Calculated properties

Compound & System & Functional & Remark & Initial-state In 1s core-level shift (CLS) from the mean In binding energy in the defect-free film [eV] & Initial-state chemical shift of the In 1s XPS binding energy from the same atom's defect-free value [eV] \\
\hline
amorphous InGaZnO4 generated with a cooling rate of 270 K/ps & In atom (bonded to 5 O; 2.80 Å from the defect) at an O vacancy with one H 3.6 Å away (charge -1; as H on metal; the missing O was bonded to 2 In and 1 Ga; the metals nearest to the vacant site are Zn at 1.5 Å, In at 1.9 Å, Zn at 2.1 Å, Zn at 2.6 Å and Ga at 3.0 Å) & r2SCAN & not checked against measurements; a learned potential made the glass; metals trap two of the electrons, and in HSE06 such forms are almost never as stable as charge +1; includes a lasting rearrangement of the glass; without the cell's charged background, about 0.2 eV higher per unit of positive charge; with the core hole its sign may differ & 0.15 & 0.17 \\